Computed values

We ran mBEEF on Y3Pd2Sn7 (space group R-3m, No. 166) (remark: doubtful: it includes the strain energy of another functional's geometry) and found that its ΔH_f is -0.45 eV per atom.

When La2RhPdB2N2 (space group C222, No. 21) is calculated with r²SCAN+D3(BJ)-ATM, the average DOS within approximately ±0.4 eV of the Fermi level is 0.297 states/eV per atom and the ΔE relative to the P-4m2 configuration is -5.707 meV/atom.

When LaCoSb2 (space group P4/nmm, No. 129) is calculated with DFT (PBEsol), the a is 4.346 Å, the unit cell dimension c is 9.929 Å, the theoretical density is 7.815 g/cc and the average distance from each atom to its closest neighbor is 2.836 Å.

When Ta8Nb2VMo (space group I4/mmm) is calculated with SG4, the average DOS within approximately ±0.4 eV of the Fermi level is 1.300 states/eV per atom.

We ran SevenNet-l3i5 (machine-learned potential) on VTaMoMn (space group P4_2/mmc, No. 131) and found that its average volume per atom is 14.6 Å³/atom.

We ran DFT-LDA on WRuCo4 (space group F-43m, No. 216) and found that its net magnetization is 0.32 μ_B/atom.

We ran GAM on ordered Cd0.75Hg0.25Se0.625Te0.375 (space group P3m1, No. 156) and found that its average volume per atom is 34.4 Å³/atom.

We ran MACE-MPA-0 (machine-learned potential) on Ti3W3Al2C4 (space group P3m1) and found that its ΔH_f is -0.56 eV per atom.